First-principles data

| crystal | symmetry | theory | bulk modulus [GPa] |
|---|---|---|---|
| Ca5 Mg2 | R-3m | DFT-r2SCAN | 22 |